* reaction TiCpCl3* → TiCpCl2* + Cl* on Al-terminated Al3Ti(110) precovered with 2.9 CH3CH(CH2)CH3 per nm², surface cell area 1.4 nm²: rev-vdW-DF2 (remark: the layer rearranges into a higher form than its reference, and a lower one may exist; the search may have missed a lower arrangement of the layer) breaking Ti-Cl bond distance at the TS 3.18 Å, imaginary frequency of the transition state (magnitude, rigid slab) 69 1/cm, ZPE correction to the forward barrier 0.02 eV
* reaction Ti(CH3)Cl3* + Si* → Ti(CH3)Cl2* + SiCl* on Si-terminated C54-TiSi2(111) precovered with 8.8 Si per nm², surface cell area 1.36 nm²: rev-vdW-DF2 (remark: the barrier may be too low, as DFT didn't follow the whole path; DFT didn't follow the whole path) breaking Ti-Cl bond distance at the TS 2.35 Å, length of the forming Cl-Si bond in the transition state 2.59 Å, imaginary frequency of the transition state (magnitude, rigid slab) 54 1/cm, net atomic Bader charges summed over the adsorbate in the transition state 0.00 e, ZPE correction to the forward barrier -0.01 eV